DFT results

Task: estimate the DFT (r2SCAN) result for GaBiO2 in I-4m2.
Answer: net spin moment 0.00 Bohr magnetons per atom

Q: What does r2SCAN+rVV10 give for GaInSe3 in Cc?
A: The shear elastic modulus is 18 GPa and the modulus of elasticity is 47 GPa.

Q: What does DFT (r2SCAN) give for CuAlS2 in P-4m2?
A: The ε_elec from r2SCAN is 5.94.

Task: estimate the Boltzmann equation in r2SCAN+U result for Cu2Pr2O5 in Pbam (temperature: 300) (remark: without scattering by spins).
Answer: isotropically averaged lattice contribution to the thermal conductivity at 300 K (DFT+U, r2SCAN functional) 2.40 W/mK, κ_lat along the lowest-conductivity axis (T = 300 K, BTE, r²SCAN+U) 1.98 W/mK and ratio of maximum to minimum directional lattice thermal conductivity at 300 K from the Boltzmann transport equation with r2SCAN+U 1.58